{"formula": "In2TeSe", "sg": "Cm", "case": "sheet, 2 layers", "xc": "r²SCAN+rVV10", "VBM depth below vacuum [eV]": 5.6}
{"formula": "BiSb3Te6", "sg": "Pm", "case": "sheet, 2 layers", "xc": "r²SCAN+D4", "VBM depth below vacuum [eV]": 4.8}
{"formula": "TlI", "sg": "Cmcm", "case": "sheet, 2 layers", "xc": "HSE06@PBE", "VBM depth below vacuum [eV]": 5.5, "experiment": "TlI (Cmcm): ionisation energy = 5.6 eV (photoelectric emission)"}
{"formula": "MoWS4", "case": "two-dimensional (2D) nanosheet", "xc": "DFT-LDA", "VBM depth below vacuum [eV]": 6.0}